Formula	System	Theory	Remark	Leaving-group distance d(In–O_lg) at the attacked In [Å]	Distance from the molecule-derived S to the attacked In site [Å]	Separation of the migrating hydrogen from the molecule-derived sulfur [Å]	O(leaving)–H(transferred) distance [Å]
amorphous-phase InGaZnO4	reaction In-O + H2S → In-SH + H-O of one molecule with one In-O bond, at one 2.09 Å bond picked for a low transition state, with the attacked In bonded to 5 O, and the leaving O to 1 Zn and 2 In at angles of 93° and 132° to the bond, with the molecule beside it, before it reacts	r2SCAN+rVV10	a learned potential made the glass; other bonds change too	3.64	2.64	1.34	2.02